bare Cu(111) versus α-cristobalite SiO2(101) with 4.9 NH2 per nm², initial uptake of tetrakis(ethylmethylamido)hafnium with no inhibitor, precursor at 10 Pa | transition-state theory on rev-vdW-DF2//r2SCAN+rVV10 (no better than guessing on published processes) (remark: this method missed its lab check on sticking probabilities; first steps on ideal surfaces, not a film's selectivity; the slab has a lower form; this approach missed its lab check on selectivity; uptake on Cu(111) may be too high) | log10 of the uptake rate on Cu(111) over that on aminated cristobalite (150 °C): 5.6 | log10 of the uptake rate on Cu(111) over that on aminated cristobalite (250 °C): 5.9 | log10 of the uptake rate on Cu(111) over that on aminated cristobalite (350 °C): 5.3